Simulation summary

crystal  space group  case  method  result
hexagonal Y3MnAl3Ge2  P-62m  -  GGA-PBEsol  near-Fermi-level density of states (DOS, window half-width ≈ 0.4 eV) 0.515 states/eV per atom; spin polarization near EF -47.62 %; largest on-site spin moment 1.930 μB; magnetocrystalline anisotropy energy (MAE, easy axis positive) -0.030 meV per atom; MAE per unit volume (positive for easy-axis anisotropy) -0.255 MJ/m³; mL (most magnetic element) 0.044 μB
LaTlSeTe  R3m  (11-20) surface, 4.5 Å film  PET-MAD-S 1.6 (machine-learned potential)  specific surface energy 0.41 J/m2